DFT results

At the r²SCAN+rVV10 level, bare ZrO₂(001) (monoclinic, rearranged, 2.8 HF adsorbed per nm²) (surface unit cell of 1.07 nm²) (remark: a rebuilt layer, which a real surface needn't reach; from a provisional projection) shows a mean ICOHP of the intact O–Zr back bonds before modification, for surface O bonded to 1 H of the added atoms of -6.56 eV and an avg. ICOHP (O–Zr back bonds, intact), after modification, surface O bound to 1 added H of -3.82 eV.